DFT results

According to r²SCAN, CuI (F-43m) (in tension along [110], other stresses relaxed) has a lateral strain normal to both the tensile axis and [001] at 1% elongation of 0.1 %, a lateral strain normal to both the tensile axis and [001] at 2.5% elongation of 0.1 %, a lateral strain normal to both the tensile axis and [001] at 5% elongation of 0.3 %, a lateral strain normal to both the tensile axis and [001] at 7.5% elongation of 0.6 %, a lateral strain normal to both the tensile axis and [001] at 10% elongation of 0.9 % and a lateral strain normal to both the tensile axis and [001] at 12.5% elongation of 1.3 %. According to r²SCAN, a periodically ordered alloy containing 1 Li_Ru per 16 Ru lattice sites in Ru (P63/mmc, no. 194) (Ru15Li (P-6m2), uncharged cell, stretched in the [0001] direction with all other strains free to relax) (remark: run without spin, though a magnetic state lies lower at the highest stress) has a lateral strain ε_lat parallel to [2-1-10] at 15% axial extension of -2.8 %, a lateral strain ε_lat parallel to [2-1-10] at 17.5% axial extension of -3.1 % and a lateral strain ε_lat parallel to [2-1-10] at 20% axial extension of -3.6 %. At the r²SCAN level, cubic Al3Sc (Pm-3m, no. 221) (L1_2 structure, at 8 GPa hydrostatic pressure, uniaxial tension along [100], other stresses relaxed, stress and strain measured from the pressurized state) shows a lateral strain normal to both the tensile axis and [010] at 1% elongation of -0.2 %, a lateral strain normal to both the tensile axis and [010] at 2.5% elongation of -0.4 %, a lateral strain normal to both the tensile axis and [010] at 5% elongation of -0.8 %, a lateral strain normal to both the tensile axis and [010] at 7.5% elongation of -1.2 %, a lateral strain normal to both the tensile axis and [010] at 10% elongation of -1.6 % and a lateral strain normal to both the tensile axis and [010] at 12.5% elongation of -2.0 %. According to r²SCAN, VAl3 (I4/mmm) (D022 structure, in tension along [001], other stresses relaxed) (remark: run without spin, though a magnetic state lies lower at the highest stress; past the first instability in r2SCAN) has a lateral strain normal to both the tensile axis and [100] at 17.5% elongation of -1.2 %, a lateral strain normal to both the tensile axis and [100] at 20% elongation of -1.3 %, a lateral strain normal to both the tensile axis and [100] at 22.5% elongation of -1.4 %, a lateral strain normal to both the tensile axis and [100] at 25% elongation of -1.5 %, a lateral strain normal to both the tensile axis and [100] at 27.5% elongation of -1.6 % and a lateral strain normal to both the tensile axis and [100] at 30% elongation of -1.7 %. According to r²SCAN, cubic Rh (Fm-3m, no. 225) (relaxed [111] tensile loading at a fixed hydrostatic pressure of 4 GPa, with the pressurized crystal as the stress and strain reference) (remark: run without spin, though a magnetic state lies lower at the highest stress) has a lateral strain normal to both the tensile axis and [1-10] at 1% elongation of -0.2 %, a lateral strain normal to both the tensile axis and [1-10] at 2.5% elongation of -0.5 %, a lateral strain normal to both the tensile axis and [1-10] at 5% elongation of -0.9 % and a lateral strain normal to both the tensile axis and [1-10] at 7.5% elongation of -1.3 %. According to r²SCAN, tetragonal RuO2 (P42/mnm, no. 136) (rutile-type, pulled along [100] with all other stress components at zero) (remark: run without spin, though a magnetic state lies lower at the highest stress) has a lateral strain ε_lat parallel to [010] at 1% axial extension of -0.8 %, a lateral strain ε_lat parallel to [010] at 2.5% axial extension of -2.0 %, a lateral strain ε_lat parallel to [010] at 5% axial extension of -4.1 %, a lateral strain ε_lat parallel to [010] at 7.5% axial extension of -6.0 %, a lateral strain ε_lat parallel to [010] at 10% axial extension of -7.8 % and a lateral strain ε_lat parallel to [010] at 12.5% axial extension of -9.5 %. According to r²SCAN, hexagonal BeO (P63mc, no. 186) (wurtzite-type, stretched along [0001] with transverse and shear stresses relaxed to zero) has a lateral strain ε_lat parallel to [2-1-10] at 1% axial extension of -0.1 %, a lateral strain ε_lat parallel to [2-1-10] at 2.5% axial extension of -0.3 %, a lateral strain ε_lat parallel to [2-1-10] at 5% axial extension of -0.6 %, a lateral strain ε_lat parallel to [2-1-10] at 7.5% axial extension of -0.8 %, a lateral strain ε_lat parallel to [2-1-10] at 8.8% axial extension of -0.8 % and a lateral strain ε_lat parallel to [2-1-10] at 10% axial extension of -0.9 %. According to r²SCAN, orthorhombic Ag3Sn (Pmmn, no. 59) (D0a, b < c < a, uniaxial tension along [001], other stresses relaxed) has a lateral strain ε_lat parallel to [100] at 1% axial extension of -0.4 %, a lateral strain ε_lat parallel to [100] at 2.5% axial extension of -0.8 %, a lateral strain ε_lat parallel to [100] at 5% axial extension of -1.4 %, a lateral strain ε_lat parallel to [100] at 7.5% axial extension of -1.9 %, a lateral strain ε_lat parallel to [100] at 10% axial extension of -2.4 % and a lateral strain ε_lat parallel to [100] at 12.5% axial extension of -2.8 %. According to r2SCAN+rVV10, trigonal SnS2 (P-3m1, no. 164) (1T, uniaxial stress, tensile along [2-1-10], other stress components fully relaxed) (remark: past the first instability in r2SCAN+rVV10) has a lateral strain ε_lat parallel to [01-10] at 17.5% axial extension of -4.1 %, a lateral strain ε_lat parallel to [01-10] at 20% axial extension of -4.7 %, a lateral strain ε_lat parallel to [01-10] at 22.5% axial extension of -5.1 %, a lateral strain ε_lat parallel to [01-10] at 25% axial extension of -5.5 %, a lateral strain ε_lat parallel to [01-10] at 27.5% axial extension of -5.9 % and a lateral strain ε_lat parallel to [01-10] at 30% axial extension of -6.2 %. According to r²SCAN, hexagonal BN (P63mc, no. 186) (wurtzite-type, stretched along [0001] with transverse and shear stresses relaxed to zero) has a lateral strain ε_lat parallel to [2-1-10] at 12.5% axial extension of -0.9 %. According to r²SCAN, a periodically ordered alloy containing 1 Ga_Ge per 16 Ge lattice sites in Ge (Fd-3m, no. 227) (Ge15Ga (R3m), uncharged cell, stretched in the [111] direction with all other strains free to relax) has a lateral strain normal to both the tensile axis and [1-10] at 15% elongation of -1.7 %, a lateral strain normal to both the tensile axis and [1-10] at 17.5% elongation of -1.8 %, a lateral strain normal to both the tensile axis and [1-10] at 18.6% elongation of -1.9 %, a lateral strain normal to both the tensile axis and [1-10] at 20% elongation of -2.0 % and a lateral strain normal to both the tensile axis and [1-10] at 22.5% elongation of -2.3 %. At the r²SCAN level, cubic RhSi (P213, no. 198) (B20 structure, uniaxial tension along [111]) shows a lateral strain normal to both the tensile axis and [2-1-1] at 15% elongation of -3.9 %, a lateral strain normal to both the tensile axis and [2-1-1] at 17.5% elongation of -4.5 %, a lateral strain normal to both the tensile axis and [2-1-1] at 20% elongation of -5.3 %, a lateral strain normal to both the tensile axis and [2-1-1] at 22.5% elongation of -6.1 % and a lateral strain normal to both the tensile axis and [2-1-1] at 25% elongation of -6.9 %. According to r²SCAN, a periodically ordered alloy containing 1 Sn_Mo per 16 Mo lattice sites in Mo (Im-3m, no. 229) (charge-neutral Mo15Sn cell with Pm-3m symmetry, uniaxial tensile loading along [100], all other stress components relaxed to zero) has a lateral strain ε_lat parallel to [010] at 1% axial extension of -0.3 %, a lateral strain ε_lat parallel to [010] at 2.5% axial extension of -0.7 %, a lateral strain ε_lat parallel to [010] at 5% axial extension of -1.4 %, a lateral strain ε_lat parallel to [010] at 7.5% axial extension of -2.1 %, a lateral strain ε_lat parallel to [010] at 10% axial extension of -2.8 % and a lateral strain ε_lat parallel to [010] at 12.5% axial extension of -3.7 %. At the r²SCAN level, HfO2 (Pca21) (polar orthorhombic structure, axes b < c < a, in tension along [001], other stresses relaxed) shows a lateral strain normal to both the tensile axis and [100] at 9.4% elongation of -3.2 %, a lateral strain normal to both the tensile axis and [100] at 9.7% elongation of -3.4 % and a lateral strain normal to both the tensile axis and [100] at 10% elongation of -3.7 %. At the r²SCAN level, cubic ZrN (Fm-3m, no. 225) (under uniaxial compression along [110], all other stress components relaxed) shows a lateral strain ε_lat normal to the plane containing the load axis and [001] at 0.8% longitudinal compressive strain of 0.3 %, a lateral strain ε_lat normal to the plane containing the load axis and [001] at 2% longitudinal compressive strain of 0.8 %, a lateral strain ε_lat normal to the plane containing the load axis and [001] at 4% longitudinal compressive strain of 1.8 %, a lateral strain ε_lat normal to the plane containing the load axis and [001] at 6% longitudinal compressive strain of 2.7 %, a lateral strain ε_lat normal to the plane containing the load axis and [001] at 8% longitudinal compressive strain of 3.7 % and a lateral strain ε_lat normal to the plane containing the load axis and [001] at 10% longitudinal compressive strain of 4.8 %. At the r²SCAN level, NbAl3 (I4/mmm) (D022 structure, under a constant hydrostatic pressure of 4 GPa, in tension along [100], other stresses relaxed, stress and strain counted from the hydrostatic state) shows a lateral strain normal to both the tensile axis and [010] at 1% elongation of -0.1 %, a lateral strain normal to both the tensile axis and [010] at 2.5% elongation of -0.3 %, a lateral strain normal to both the tensile axis and [010] at 5% elongation of -0.4 %, a lateral strain normal to both the tensile axis and [010] at 7.5% elongation of -0.5 %, a lateral strain normal to both the tensile axis and [010] at 10% elongation of -0.6 % and a lateral strain normal to both the tensile axis and [010] at 12.5% elongation of -0.5 %.